Computed values

When TiV2Si2 (P4/mbm) is calculated with PET-MAD-S 1.6 (machine-learned potential), the lowest q = 0 optical phonon frequency ν_opt (minus sign if imaginary) is 163.1 1/cm. We ran GGA-PBEsol on TaNbWMo (#139) (biaxial ε∥ = -1.5%, (001) plane) and found that its lowest q = 0 optical phonon frequency ν_opt (minus sign if imaginary) is 126.2 1/cm. When KNaZn₂Sb₂ (#164) is calculated with GGA-PBEsol, the lowest q = 0 optical phonon frequency ν_opt (minus sign if imaginary) is 42.60 1/cm. When SrCdBiF (#129) (ε_[110] = +2%, uniaxial) is calculated with PET-OMat-S (machine-learned potential), the lowest q = 0 optical phonon frequency ν_opt (minus sign if imaginary) is 40.97 1/cm. When Rb2CdThSe4 (P2/m) is calculated with r²SCAN, the lowest q = 0 optical phonon frequency ν_opt (minus sign if imaginary) is 38.84 1/cm, the average high-frequency dielectric constant is 5.213 and the long-wavelength index of refraction (isotropic average) is 2.283. When HfAl₂Si (#139) is calculated with GGA-PBEsol, the lowest q = 0 optical phonon frequency ν_opt (minus sign if imaginary) is 130.6 1/cm, the ρab (phonon-limited, 300 K) is 22.48 micro-ohm cm, the phonon-limited resistivity along the c axis at 300 K is 16.28 micro-ohm cm, the electron-phonon interaction constant lambda is 0.502 and the average distance an electron travels between collisions at 300 K is 6.711 nm. We ran r²SCAN on Pb₂Sb₂O₄BrCl (#38) (ε_[001] = +0.8%, uniaxial) and found that its lowest q = 0 optical phonon frequency ν_opt (minus sign if imaginary) is 56.30 1/cm, its average high-frequency dielectric constant is 5.330 and its long-wavelength index of refraction (isotropic average) is 2.309. We ran HSE on CuHg2AlS4 (I-42m) and found that its lowest q = 0 optical phonon frequency ν_opt (minus sign if imaginary) is 41.09 1/cm. When Rh₂PdZn₃ (#123) is calculated with PET-OMat-S (machine-learned potential), the lowest q = 0 optical phonon frequency ν_opt (minus sign if imaginary) is 98.48 1/cm. We ran HSE on Y₂ZnNi₃ (#166) and found that its lowest q = 0 optical phonon frequency ν_opt (minus sign if imaginary) is 38.55 1/cm. We ran r²SCAN on ordered Sn₂.₅Ge₁.₅C (#8) and found that its lowest q = 0 optical phonon frequency ν_opt (minus sign if imaginary) is 53.50 1/cm. We ran GGA-PBEsol on Mg₂Zr₂Ga (#139) and found that its lowest q = 0 optical phonon frequency ν_opt (minus sign if imaginary) is 99.97 1/cm. We ran GGA-PBEsol on MgZrPdZn (F-43m) and found that its lowest q = 0 optical phonon frequency ν_opt (minus sign if imaginary) is 107.2 1/cm, its electron-phonon interaction constant lambda is 0.335 and its average distance an electron travels between collisions at 300 K is 6.329 nm. We ran r²SCAN on ZnWO4 (P2/c) (-2.4% uniaxial strain along [001]) and found that its lowest q = 0 optical phonon frequency ν_opt (minus sign if imaginary) is 86.83 1/cm, its average high-frequency dielectric constant is 4.862 and its long-wavelength index of refraction (isotropic average) is 2.205. Experimentally, unstrained ZnWO4 (P2/c) has a refractive index of 2.2. When CdZn₅S₄Se₂ (#156) (under +2.25% shear between [0001] and [112̄0]) is calculated with GGA-PBEsol, the lowest q = 0 optical phonon frequency ν_opt (minus sign if imaginary) is 31.15 1/cm, the average high-frequency dielectric constant is 6.582 and the long-wavelength index of refraction (isotropic average) is 2.566. When β-NiAl (ε_[110] = -1%, uniaxial) is calculated with optB88-vdW, the lowest q = 0 optical phonon frequency ν_opt (minus sign if imaginary) is 277.6 1/cm. When In2Al2P3As (R3m) is calculated with DFT-LDA, the lowest q = 0 optical phonon frequency ν_opt (minus sign if imaginary) is 40.24 1/cm. We ran SOGGA11 on MgTiPtIr (F-43m) and found that its lowest q = 0 optical phonon frequency ν_opt (minus sign if imaginary) is 98.40 1/cm. We ran GGA-PBEsol on Cs₄TlI₄Cl (#79) and found that its lowest q = 0 optical phonon frequency ν_opt (minus sign if imaginary) is 22.73 1/cm. We ran rVV10 on TaMoS₃Te (#156) (biaxial ε∥ = -1%, (0001) plane) and found that its lowest q = 0 optical phonon frequency ν_opt (minus sign if imaginary) is 23.78 1/cm. When In3Al2P2As3 (R3m) (+1% biaxial strain in the (0001) plane, other dimensions held) is calculated with PET-OMat-S+D3(BJ) (machine-learned potential), the lowest q = 0 optical phonon frequency ν_opt (minus sign if imaginary) is 35.71 1/cm. When TaSi3CGe3 (Pmm2) is calculated with GGA-PBEsol, the lowest q = 0 optical phonon frequency ν_opt (minus sign if imaginary) is -48.83 1/cm. When Mg2BeZnSe4 (I-42m) is calculated with GGA-PBEsol, the lowest q = 0 optical phonon frequency ν_opt (minus sign if imaginary) is 76.61 1/cm, the average high-frequency dielectric constant is 5.760, the long-wavelength index of refraction (isotropic average) is 2.400 and the Δn (ne − no) is -0.046. When MoPt2 (Immm) (-3% uniaxial strain along [010]) is calculated with r²SCAN, the lowest q = 0 optical phonon frequency ν_opt (minus sign if imaginary) is 114.5 1/cm.